Simulation summary

Q: What does r2SCAN+SOC give for the (001) facet of Ca4Ir (I4_1/amd, no. 141) (film thickness 8.1 Å) (remark: doubtful: it includes the strain energy of another functional's geometry)?
A: The surface energy is 0.55 J/m2.

Q: What does SevenNet-0 (machine-learned potential) give for the (001) facet of Fe2Ir (C2/m, no. 12) (film thickness 17.5 Å)?
A: The surface energy is 1.96 J/m2.

Q: What does PET-MAD-S 1.6 (machine-learned potential) give for the (110) facet of AuCaInMg (Cmc2_1, no. 36) (film thickness 8.2 Å)?
A: The surface energy is 1.06 J/m2.

Task: estimate the BEEF-vdW result for the (101) facet of PdPt5Zn4 (P4/mmm, no. 123) (film thickness 11.1 Å) (remark: doubtful: it includes the strain energy of another functional's geometry).
Answer: surface energy 1.63 J/m2

Task: estimate the r2SCAN+D4 result for the (100) facet of Cd2S3Zn (Pmn2_1, no. 31) (film thickness 8.0 Å).
Answer: surface energy 0.55 J/m2

Task: estimate the rMS-RPBEl result for the (110) facet of AuFePd2 (P4/mmm, no. 123) (film thickness 7.8 Å) (remark: doubtful: it includes the strain energy of another functional's geometry).
Answer: surface energy 1.51 J/m2

Q: What does r2SCAN give for the (110) facet of AlIrTaTc (F-43m, no. 216) (film thickness 10.9 Å)?
A: The surface energy is 2.90 J/m2.

Q: What does r2SCAN+SOC give for the (010) facet of GaInS2Se (Cm, no. 8) (film thickness 3.8 Å) (remark: doubtful: it includes the strain energy of another functional's geometry)?
A: The surface energy is 0.34 J/m2.

Q: What does r2SCAN+rVV10 give for the (110) surface of CoNi2Te2 (Ibam) (10.3 Å film)?
A: The surface energy is 1.27 J/m2.

Q: What does MACE-MPA-0 (machine-learned potential) give for the (11-20) facet of MoO2Sc (R-3m, no. 166) (film thickness 9.1 Å)?
A: The surface energy is 0.73 J/m2.

Q: What does rev-vdW-DF2 give for the (010) facet of Cr5V (Cmmm, no. 65) (film thickness 6.0 Å) (remark: doubtful: it includes the strain energy of another functional's geometry)?
A: The surface energy is 3.65 J/m2.

Task: estimate the r2SCAN result for the (010) facet of MoNb2W2 (Fmm2, no. 42) (film thickness 4.5 Å).
Answer: surface energy 2.88 J/m2

Task: estimate the vdW-DF-cx result for the (110) surface of ZrPd2Ag (P4/mmm) (4.8 Å film) (remark: doubtful: it includes the strain energy of another functional's geometry).
Answer: surface energy 1.66 J/m2

Task: estimate the PBEsol result for the (100) facet of Ni5O8 (C2/m, no. 12) (film thickness 9.0 Å) (remark: not the ground state).
Answer: surface energy 0.61 J/m2

Q: What does EAM (force field) give for the (11-20) facet of Al3CuTi4 (R3m, no. 160) (film thickness 7.1 Å)?
A: The surface energy is 1.33 J/m2.

Task: estimate the HSE06 result for the (11-20) facet of BiKTe2 (R-3m, no. 166) (film thickness 6.8 Å).
Answer: surface energy 0.41 J/m2

Task: estimate the HSE06 result for the (110) facet of HfN5Ti2Zr2 (I4mm, no. 107) (film thickness 6.6 Å) (remark: doubtful: it includes the strain energy of another functional's geometry).
Answer: surface energy 1.37 J/m2

Task: estimate the HSE06 result for the (10-10) facet of AuGe2In3Sr3 (P-62m, no. 189) (film thickness 13.0 Å) (remark: doubtful: it includes the strain energy of another functional's geometry).
Answer: surface energy 0.75 J/m2

Q: What does SevenNet-0 (machine-learned potential) give for the (11-20) facet of As2CuLuZn (P3m1, no. 156) (film thickness 4.0 Å)?
A: The surface energy is 0.70 J/m2.

Q: What does HSE06 give for the (100) facet of F6MnNaRb2 (I4/mmm, no. 139) (film thickness 11.7 Å)?
A: The surface energy is 0.38 J/m2.

Task: estimate the HSE06 result for the (100) facet of CCr2Si2Y2 (C2/m, no. 12) (film thickness 8.5 Å) (remark: doubtful: it includes the strain energy of another functional's geometry).
Answer: surface energy 1.18 J/m2

Task: estimate the r2SCAN result for the (100) facet of CuGaO4Sn2 (C2/m, no. 12) (film thickness 16.9 Å).
Answer: surface energy 0.26 J/m2

Q: What does r2SCAN+D3(BJ)-ATM give for the (100) surface of Lu2Cu2In (P4/mbm) (10.9 Å film) (remark: doubtful: it includes the strain energy of another functional's geometry)?
A: The surface energy is 1.67 J/m2.

Task: estimate the PET-MAD-S 1.6 (machine-learned potential) result for the (100) facet of PSe3Sn4 (I4/mmm, no. 139) (film thickness 11.6 Å).
Answer: surface energy 0.24 J/m2